DFT results

According to ωB97M-V//ωB97X-D3(BJ), the gas-phase dissociative electron attachment e⁻ + IrCp(C2H4) → Ir(C2H4)⁻ + Cp (remark: not checked against measurements; a ground state's spin is unsure; spin-contaminated) has an Eth (thermochemical, 0 K) of 3.36 eV.
At the harmonic transition-state theory on rev-vdW-DF2 level, the dissociation of cyclo[C(CH2CH3)(SiCl)CHCHCHCH]* into cyclo[C(CH2CH3)(Si)CHCHCHCH]* and Cl* on the Si-terminated IrSi(011) surface (axes b < a < c) (remark: this method missed its lab check on barriers; the saddle has no imaginary mode on a rigid slab) shows a log10(kf/s⁻¹) at 200 °C of 10.0, a log10(kf/s⁻¹) at 300 °C of 10.5, a log10(kf/s⁻¹) at 400 °C of 10.8 and a log10 kb (s⁻¹ per site, unit coverages) at 300 °C of 10.4.
At the ωB97M-V/SMD//B3LYP-D4 with no outer waters level, the aqueous equilibrium [Ag(NH3)3]⁺ + NH3 ⇌ [Ag(NH3)4]⁺ (remark: this method missed its lab check; the method's mean absolute error on like measurements is 8.1 log units) shows a lg K for complex formation at 25 °C of -1.0 and a standard Gibbs free energy of reaction at 25 °C of 5.8 kJ mol⁻¹.
At the r²SCAN+rVV10 level, the reaction Si-CH3 + HBr → Si-Br + CH4 of one molecule with one Si-CH3 bond in organosilicate glass (SiCOH) with CH3/Si = 2/3 (Si27C18O45H54 model) (representative scissile bond of 1.84 Å, attacked Si center bearing 3 O and 1 C, departing C bearing 3 H and 1 Si, angled 110°, 112° and 112° from that bond) (remark: barely checked against measurements; the glass is a bond-switching model; probably about 0.2 eV too low, to judge by coupled cluster on molecules) shows a barrier height ΔE‡ relative to the infinitely separated molecule and glass of 1.39 eV and an E_act with respect to the molecule's most favorable state next to the bond of 1.78 eV.
At the HSE06 on r²SCAN+rVV10 geometries level, polar o-Hf0.5Zr0.5O2 with 3.12% of the cations replaced by Ca and 1.56% of the O sites left vacant as compensation (zero external stress, single Zr16Hf15CaO63 SQS cell, concerted ferroelectric switching via tetragonal geometry) (remark: not checked against measurements) shows a ΔEsw (switching barrier) of 46.1 meV per formula unit.
At the r2SCAN meta-GGA level, one extra H2O molecule (intact or dissociated into two OH groups) in amorphous In-Ga-Zn-O (In:Ga:Zn = 3:1:2) (at a site beside a void where it rests at charge 0 as two hydroxyls, with O bonded to Ga at 2.10 Å, In at 2.31 Å, In at 2.42 Å, and O bonded to Ga at 1.93 Å, In at 2.12 Å, Zn at 2.40 Å) (remark: a learned potential made the glass; not checked against measurements, and a related check on crystals missed; one site in one model; includes a lasting rearrangement of the glass) shows an energy of two hydroxyls relative to the intact molecule of -0.96 eV.
At the rev-vdW-DF2 level, the elementary step AlH3I* + * → AlH2I* + H* on Cu(111) (remark: the path may not begin at the reactant's pose; the saddle is mainly another motion than the bond's breaking) shows a length of the breaking Al-H bond in the transition state of 2.02 Å, a TS imaginary mode frequency with a frozen slab (absolute value) of 6 cm⁻¹, a net charge on the adsorbate at the saddle point (Bader partitioning) of -0.03 e and a zero-point energy correction to the forward activation energy of -0.01 eV.
At the transition-state theory on r²SCAN-D4//PBE0-D3(BJ) level, the gas-phase reaction Rh(EtCp)(chd) + H2 → RhH(chd) + EtCpH (chd: 1,3-cyclohexadiene) (remark: not checked against measurements; the saddle lies below the separated products; oxidative addition wasn't searched) shows a log10(k′/s⁻¹), with k′ the pseudo-first-order rate constant at 100 Pa co-reactant and 200 °C of -15.5, a log10(k′/s⁻¹), with k′ the pseudo-first-order rate constant at 100 Pa co-reactant and 300 °C of -10.9 and a log10(k′/s⁻¹), with k′ the pseudo-first-order rate constant at 100 Pa co-reactant and 400 °C of -8.6.
According to r2SCAN meta-GGA, interstitial N2 in a-InGaZnO with In:Ga:Zn = 2:1:1 (charge 0, as an N2 molecule, with N bonded to In at 2.53 Å, and N bonded to Zn at 2.36 Å, In at 2.61 Å) (remark: a learned potential made the glass) has a N–N bond distance of 1.097 Å, a highest harmonic wavenumber of the defect with the host atoms frozen of 2342 cm⁻¹ and a mean q_Bader of that N of -0.07 e.
At the HSE06-D3(BJ)//r²SCAN+rVV10 level, the reaction C4H9O2* + H2O → C4H10O2 + OH* at a full inhibitor layer of butanal (bound by butanal + H* → C4H9O*; 3.0 per nm²) on hydroxylated monoclinic ZrO2(-111), with 4.5 bridging OH per nm² (1.33 nm² cell) (remark: r2SCAN+rVV10 missed its lab check on layers' densities and losses) shows a reaction energy from the separated reactants to the adsorbed products of -0.13 eV, an energy of the separated products relative to the separated reactants of 1.41 eV, a reaction energy including product desorption, relative to the separated reactants, with the surface annealed of 1.24 eV and a reaction energy for desorption of the gaseous product of 1.54 eV.
At the RPBE ΔSCF on r²SCAN+rVV10 geometries level, an O atom (bonded to C and Mo) of intact adsorbed Mo(CO)6 on Ir(111)-(2×2) with 0.25 ML of O in fcc sites (surface concentration Γ = 0.98 nm⁻²) (remark: not checked against measurements; partly dissociated, with a bond stretched by over 18%; at best metastable, as a reacted form is lower; a bond of the surface opens) shows a shift in oxygen 1s binding energy, referred to the vacuum level by adding the adsorbate-free surface's work function, from that of oxygen bonded to carbon in molybdenum hexacarbonyl vapor of -1.55 eV.
At the PBE0-D3(BJ)//ωB97X-D3(BJ) level, the post-reactive complex in the gas-phase reaction of Rh(CH2CHCH2)(CO)2 with HCl to give RhCl(CO)2 and CH3CHCH2 (spin singlet) (remark: not checked against measurements) shows an enthalpy minus the summed enthalpies of the isolated reactants, all at 298 K of -88.6 kJ mol⁻¹.
At the rev-vdW-DF2 level, MoBr adsorbed on Mo(110) precovered with 23.2 B per nm² (1.12 nm² cell) shows a q_Bader(ads) of 0.67 e, a change in surface work function after adsorption of -0.25 eV and a highest harmonic wavenumber of the adsorbate of 356 cm⁻¹.
According to HISS, an interstitial Ru atom in gallium nitride (GaN) (net magnetization 1 μB (q = +1), 0 μB (q = 0), metastable geometry for q = +1) (remark: one charge is never the lowest (negative U); the spin is unsure; such values missed their lab check) has a relaxation energy in charge state +1, from the equilibrium geometry of charge state 0 of 0.55 eV, a Huang–Rhys factor on the q = +1 potential energy surface, starting from the q = 0 structure of 11, an accepting-mode phonon energy ħΩ for charge state +1, along the +1/0 configuration coordinate of 45 meV, a relaxation energy in charge state 0, from the equilibrium geometry of charge state +1 of 0.57 eV, a Huang–Rhys factor on the q = 0 potential energy surface, starting from the q = +1 structure of 11 and an accepting-mode phonon energy ħΩ for charge state 0, along the +1/0 configuration coordinate of 47 meV.
According to r2SCAN meta-GGA, a primary N recoil in aluminum nitride (AlN) (space group P63mc) (wurtzite lattice, 4 Al nearest neighbours, simulation cell of 192 atoms at 0 K, initial velocity at roughly 3° to [11-20] and 38° to the direction towards a bonded neighbour, along a line passing 0.2 Å from the N atom 3.1 Å in front, a single 20.6 eV recoil event) (remark: not checked against measurements) has a trajectory's peak potential energy above that of the defect-free crystal of 17.00 eV.
According to r²SCAN+rVV10, Pca2₁ ZrO2 with 6.25% Ce on the cation sites ((111)-oriented film at -2% biaxial strain, single Zr30Ce2O64 special quasirandom structure) has a Ce effective coordination number of 6.8, a mean bond length around Ce of 2.255 Å, a Zr effective coordination number of 6.8, a mean bond length around Zr of 2.135 Å, an O effective coordination number of 3.4 and a mean bond length around O of 2.139 Å.
At the r²SCAN-D4//ωB97X-D3(BJ) level, the gas-phase dissociative ionization e⁻ + TaF4(OtBu) → TaF3(OtBu)⁺ + F + 2 e⁻ (remark: not checked against measurements) shows an Eth (thermochemical, 0 K) of 12.37 eV.
According to r2SCAN meta-GGA, the 15 O atoms (those within 4 Å of the defect) at an O vacancy holding two H (charge 0; as two H on metals; the missing O was bonded to 2 In, 1 Ga and 1 Zn; nearest metals In at 2.1 Å, Zn at 2.2 Å, Ga at 2.3 Å, In at 2.6 Å and Zn at 3.0 Å) in amorphous InGaZnO4 (remark: not checked against measurements; a learned potential made the glass) has an initial-state ⟨EB(defect) − EB(no defect)⟩ for the O 1s level of the same atoms of 0.00 eV.
At the LAK + Landauer transport level, the structure consisting of two bcc Mo(110) leads separated by 7 monolayers of bcc Ta(110) (from bottom to top, strain no more than 3.1%, close-packed rows aligned) (remark: the same calculation in r2SCAN missed its lab check on sharp joins of pure metals; an idealized interface) shows a specific resistance of 0.814 fΩ m², an average electron reflection coefficient of 46.8 % and a G/A (Landauer) of 0.5751 ×10¹⁵ S/m².
According to harmonic transition-state theory on r²SCAN+rVV10//rev-vdW-DF2, cyclo[C(CC)CCHCCHCH]* + O* → cyclo[C(CC)CCCCHCH]* + OH* on Ru(10-11) (remark: the same calculation in rev-vdW-DF2 missed its lab check on barriers) has a lg(kf/s⁻¹) at 200 °C, site-normalised, unit coverages of -3.8, a lg(kf/s⁻¹) at 300 °C, site-normalised, unit coverages of -0.8, a lg(kf/s⁻¹) at 400 °C, site-normalised, unit coverages of 1.2 and a log10 kb (s⁻¹ per site, unit coverages) at 300 °C of 5.8.
According to rev-vdW-DF2, the elementary step CHCHCHCHC* + * → CCHCHCHC* + H* on Rh(111) (remark: this method missed its lab check) has a forward activation barrier from the adsorbed reactant of 0.39 eV.
According to DFT-LDA, sphalerite-structure AlN:Er (41.7 at.% of cations) (zero external stress, random alloy modelled by one Al28Er20N48 SQS) (remark: not checked against measurements) has a total energy relative to the wurtzite structure of 100.4 meV per formula unit.
According to r²SCAN with HSE06 band edges, a Zr dopant on an Al site in α-alumina (space group R-3c) (remark: this method missed its lab check on levels) has a no-phonon line energy for hole trapping by the defect in charge state 0 of 6.26 eV, a dFC (hole capture, initial charge state 0) of 1.17 eV, a ⟨ħω⟩ (h⁺ capture, initial q = 0) of 91 meV, a lower bound on the electron–phonon coupling strength (Huang–Rhys S) for hole capture at defect charge 0 of 12.8, a classical hole capture barrier (q = 0) of 5.55 eV and an emission FWHM at 300 K for hole capture in charge state 0 of 0.79 eV.
At the scalar-relativistic r²SCAN level, an isolated pair of neutral Al and Mn atoms (lowest electronic state found, positive if the Mn end is positive) shows a dipole moment function μ(R) at R = 0.45 Å of 4.15 D, a dipole moment function μ(R) at R = 0.5 Å of 3.26 D, a dipole moment function μ(R) at R = 0.6 Å of 1.91 D, a dipole moment function μ(R) at R = 0.7 Å of 0.50 D, a dipole moment function μ(R) at R = 0.8 Å of -0.71 D and a dipole moment function μ(R) at R = 0.9 Å of 1.91 D.
At the r²SCAN+rVV10 level, one N2 molecule in Si32C16O48H32 model of organosilicate glass (SiCOH) in which one bridge in four is CH2 (lowest-energy interstitial site of one cell, centre 3.25 Å from the nearest pristine host atom, shortest contact with the host N···H 2.98 Å) (remark: not checked against measurements; the glass is a bond-switching model) shows a solution energy (relative to the free gas, negative if bound) of -0.24 eV and a zero-point vibrational energy (ZPVE) correction to the solution energy of 0.01 eV.
At the r²SCAN + T-matrix and Boltzmann transport level, a Ni dopant on a C site in beta-silicon carbide (neutral charge state) (remark: this method missed its lab check; may not be converged in the phonon mesh) shows a 300 K lattice thermal conductivity at a defect density of 1E17 cm-3 of 497 W/m·K, a lattice thermal conductivity at 300 K for a defect concentration of 1 × 10¹⁸ cm⁻³ of 453 W/m·K, a lattice thermal conductivity at 300 K for a defect concentration of 1 × 10¹⁹ cm⁻³ of 322 W/m·K and a 300 K lattice thermal conductivity at a defect density of 1E20 cm-3 of 142 W/m·K.
According to r²SCAN+rVV10, single Re adatom on freestanding single-layer h-BN with an B-centred tetravacancy (central B and its three neighbours removed) (remark: this method missed its lab check) has an adsorption energy at the most stable site relative to bulk Re, negative if more stable than the bulk of 4.16 eV and a most favorable site energy, adatom on the perfect sheet as reference of -3.58 eV.
At the rev-vdW-DF2//r²SCAN+rVV10 level, bare HfO2(001) (monoclinic, rearranged, 5.7 HCl adsorbed per nm²) (surface unit cell of 1.05 nm²) (remark: a rebuilt layer, which a real surface needn't reach) shows a shift of the vacuum level from the unmodified surface, relative to the potential deep in the slab of 0.02 eV.
According to DD-r²SCAN, a B–Sb defect pair (B_{Si}–Sb_{Si}) in silicon (Si) (lowest-energy configuration for each charge state) has a relaxation volume of the defect with charge 0 of -5.6 Å3, a rate of change of formation energy with (001) in-plane biaxial tensile strain at charge 0 of 44 meV/%, a minimum ∂E_form/∂ε over orientations, uniaxial tension along [110] with lateral relaxation, charge state 0 of 16 meV/% and a dE_f/dε for uniaxial stress ∥ [110] (ε > 0 in tension, q = 0, max. over orientations) of 26 meV/%.
At the r²SCAN+rVV10 level, CO2 adsorbed on Ge(100)-(2×1), with one Cl on each dimer atom (coverage 0.78 per nm², intact) shows a total Bader charge summed over the adsorbate atoms, net of nuclear charge of -0.05 e and a vacuum energy level shift on adsorption of 0.05 eV.
According to PBEsol on rescaled r²SCAN geometries, a free-standing 0.84 nm thick (001) film of NiSi (space group Pnma) (12 atomic layers, both faces Si-terminated and cut 0.59 Å above the next Ni layer, with 5.9 Cl atoms/nm² adsorbed in an ordered layer on the top face, 300 K, current along [010]) (remark: not checked against measurements) has a ballistic-limit G/W of 6.00 G₀/nm, a ballistic electrical conductance divided by cross-section area of 0.557 ×10¹⁵ S/m², a conductance per unit cross section relative to bulk in the ballistic limit of 0.965 and a conductivity relative to bulk at the same constant relaxation time of 0.798.
At the HSE06 hybrid DFT level, H_i in a-In-Ga-Zn-O (In:Ga:Zn = 2:3:1) (average of 5 sites, each surrounded by 1 Ga + 1 Zn) (remark: a learned potential made the glass; not checked against measurements; in r2SCAN it would probably ionise first at some sites) shows an Ea,min of a single metal-to-metal H hop, q = -1 of 0.67 eV.